DFT results

a free-standing (011) film of 3 cation layers cut from polar orthorhombic (Pca21) ZrO2, polar axis c, bare, faces named by its polarization as cut / r2SCAN+rVV10 (remark: not checked against measurements; the film left that phase as it relaxed, and what it became depends on the search) / excess normal force per unit width per face along the 5.27 Å cell edge (positive in tension) 0.56 N/m / excess in-plane normal force per unit width per face perpendicular to the 5.27 Å cell edge (positive in tension) 3.78 N/m / magnitude of the excess stress σxy per face (x along the 5.27 Å cell edge) 0.41 N/m